DFT results

PBEsol predicts that Cd-site Ag in chalcopyrite As₂CdSn (space group I-42d) (1 of 8 replaced) has a mean distance from the doped site to its 4 nearest neighbours of 2.549 Å and a change in volume per atom of -0.725 %. HSE06 predicts that orthorhombic As₇Ga₃In₅P (space group Pmm2) has a calculated widest gap near the Fermi level of 0.644 eV and a calculated gap between filled and empty levels of 0.644 eV. r²SCAN+SOC predicts that the (001) face of cubic Se₂Ti (space group Fd-3m) (12.6 Å thick film) (remark: doubtful: it includes the strain energy of another functional's geometry) has a surface energy of 0.39 J/m². HSEsol gives monoclinic As₂Ba₂CaCd₂MgP₂ (space group Cm) a calculated band gap of 1.29 eV. PBEsol gives the (110) face of tetragonal AuCu₈ (space group I4/mmm) (10.9 Å thick film) a surface energy of 1.91 J/m². HSE12s+SOC gives orthorhombic B₄NiZr (space group Cmmm) a density of states within about 0.4 eV of the Fermi level of 0.197 states/eV per atom. PBEsol predicts that orthorhombic LaRhSi₂ (space group Cmcm) has a bulk modulus of 126 GPa. r²SCAN+SOC predicts that the (11-20) face of hexagonal GaLaPt₂ (space group P6₃/mmc) (10.9 Å thick film) has a work function of 3.69 eV. r2SCAN predicts that a neutral N interstitial in NiHg4 (space group Im-3m) (25-atom cell) has a largest shift of a host atom of 0.237 Å. MS2 gives hexagonal AlHfPt (space group P-62m) a volume of 17.1 Å³ per atom. PBEsol gives the (11-20) face of rhombohedral Eu₂IP (space group R-3m) (8.5 Å thick film) a calculated band gap of 0.00 eV. vdW-DF3-opt2 gives neutral antisite Al on the In sublattice in orthorhombic Al₂AsIn₂P₃ (space group Cmm2) (32-site supercell) a calculated widest gap near the Fermi level of 1.201 eV and a calculated gap between filled and empty levels of 1.201 eV. r²SCAN+rVV10 gives Br-site S (next to 2 Ge and 1 Mn) in monoclinic Br₆GeMn₂ (space group C2/m) (1 of 24 replaced) a lattice constant a of 16.79 Å, a lattice constant b of 3.862 Å, a lattice constant c of 7.712 Å, a mean distance from the doped site to its 3 nearest neighbours of 2.422 Å and a change in volume per atom of -1.410 %. vdW-DF3-opt2 gives Sc2Ru3Al (space group Cmmm) a volume of 15.2 Å³ per atom. r²SCAN+rVV10 gives monoclinic Cl₂HTl (space group P2₁/m) a volume of 24.7 Å³ per atom. rMS-RPBEl predicts that orthorhombic Ba₂CaGe₆Ni₃Sn₃ (space group Fmm2) (remark: doubtful: it includes the strain energy of another functional's geometry) has a formation energy of -0.43 eV per atom. r2SCAN predicts that tetragonal MgRh₄TiZn₂ (space group P4/mmm) has a density of states within about 0.4 eV of the Fermi level of 0.391 states/eV per atom. SevenNet-l3i5 (machine-learned potential) predicts that hexagonal C₂GaTa₄Zn (space group P-6m2) has a lowest optical phonon at the zone centre (negative if imaginary) of 50.98 cm⁻¹. PBEsol gives a neutral missing Zn atom (site 1 of 2) in tetragonal GaGeRu₄Zn₂ (space group P4/mmm) (32-site supercell) a density of states within about 0.4 eV of the Fermi level of 1.077 states/eV per atom. HSEsol gives orthorhombic O₄SbTl (space group Cmmm) a calculated smallest direct gap of 1.157 eV. PBEsol gives the (110) face of tetragonal FeInZr₂ (space group P4/mmm) (11.1 Å thick film) a work function of 4.05 eV. r2SCAN predicts that triclinic B₅CMo₄Sc₄ (space group P1) has a volume of 14.0 Å³ per atom. PBEsol gives rhombohedral KN₃ (space group R-3m) a lowest optical phonon at the zone centre (negative if imaginary) of 128.2 cm⁻¹. LDA gives the (100) face of orthorhombic S₃Sr (space group Aea2) (6.7 Å thick film) (remark: doubtful: it includes the strain energy of another functional's geometry) a surface energy of 0.38 J/m². HISS predicts that the (110) surface of Ag3CuAl3 (space group I4mm) (6.3 Å film) has a calculated band gap of 0.00 eV. WC predicts that the (100) face of monoclinic CrFe₅Ni₆ (space group C2/m) (6.1 Å thick film) (remark: doubtful) has a work function of 4.94 eV. HSE06 predicts that the (110) face of tetragonal BaIn₂Y (space group P4/mmm) (5.5 Å thick film) (remark: doubtful) has a work function of 2.99 eV. r²SCAN+D3(BJ)-ATM predicts that the (010) face of orthorhombic Bi₂Ti (space group Fddd) (7.6 Å thick film) has a density of states within about 0.2 eV of the Fermi level of 0.689 states/eV per atom. r2SCAN predicts that Cs-site K in rhombohedral CaCsN₃O₆ (space group R3) (1 of 4 replaced) has a calculated widest gap near the Fermi level of 3.052 eV and a calculated gap between filled and empty levels of 3.052 eV. rev-vdW-DF2 predicts that Ta-site Se in B-O₅Ta₂ (1 of 12 replaced) (remark: doubtful: it includes the strain energy of another functional's geometry) has a substitution energy of 9.45 eV. r²SCAN+rVV10 gives Pt substituting for Ta (site 2 of 2) in TaSe3 (space group P21/m) (1 in 8) (remark: doubtful: the result may have an error that comes from the set-up or the analysis) a mean distance from the doped site to its 8 nearest neighbours of 2.739 Å. PBEsol predicts that C-site P in orthorhombic CMoV (space group Pca2₁) (1 of 8 replaced) has a substitution energy of 1.42 eV.